Computed values

TaNbWMo (Cmm2), Mn substituting for Ta, 1 in 9
functional: DFT (r2SCAN)
electronic DOS in a window of about ±0.4 eV centered on the Fermi energy: 0.623 states/eV per atom

NaH3O2 (Pbca)
functional: r²SCAN+D3(BJ)-ATM
remark: doubtful
reciprocal of the direction-averaged inverse hole effective mass: 6.930 m_0

Pb$_3$SrO$_4$ (Cmmm)
functional: hybrid DFT (HSE06)
calculated band gap: 0.52 eV

Ag$_2$SnSSe$_2$ (Cm), Mg substituting for Ag, 1 in 12
functional: N12
remark: doubtful: it includes the strain energy of another functional's geometry
substitution energy: -1.43 eV

ScZrP$_2$ (R-3m)
functional: DFT (PBEsol)
electronic DOS in a window of about ±0.4 eV centered on the Fermi energy: 0.358 states/eV per atom

LaNbMnGe2 (I-4m2)
functional: PBEsol+DMFT
long-time d-shell moment in the paramagnet (maximum over sites): 2.378 μ_B
largest instantaneous d-electron local moment: 2.942 μ_B

BaHfS$_3$ (R-3c), (10-10) face, 6.1 Å film
functional: DFT (PBEsol)
ionisation energy: 5.67 eV

Ba$_2$CdB$_2$O$_6$ (C2/m), (100) face, 12.7 Å film
functional: HSE03
electron affinity χ: 1.07 eV

TlFeSe$_2$ (C2/m), (100) face, 10.3 Å film
functional: optB88-vdW
remark: not the ground state; doubtful: it includes the strain energy of another functional's geometry
γ$_{surf}$: 0.36 J m⁻²

YSc$_4$Ni$_5$ (P4/mmm)
functional: DFT (r2SCAN)
volume: 16.3 Å³ per atom

TaIrAl (P-62m), Ni substituting for Ir (next to 6 Al, 2 Ir and 3 Ta), 1 in 9
functional: DFT (r2SCAN)
a: 7.413 Å
c-axis length: 2.915 Å
average distance from the impurity site to the 11 nearest atoms: 2.663 Å
change in cell volume per atom: -0.722 %

MgGa$_2$ (I4/mmm)
functional: DFT (PBEsol)
compression modulus: 50 GPa

LuNi, film, in (010) orientation,, about 8 Å thick
functional: PBEsol+SOC
calculated band gap: 0.00 eV

CsAuSe$_3$ (C2/c), (001) face, 10.6 Å film
functional: hybrid DFT (HSE06)
electron affinity χ: 3.05 eV

Ca$_2$YAu$_3$ (Cmmm)
functional: DFT (r2SCAN)
a: 5.071 Å
unit-cell parameter b: 15.39 Å
c-axis length: 3.580 Å

SrLaCu$_2$Sb$_2$ (P-3m1), Ca substituting for La, 1 in 4
functional: DFT (PBEsol)
electronic DOS in a window of about ±0.4 eV centered on the Fermi energy: 0.388 states/eV per atom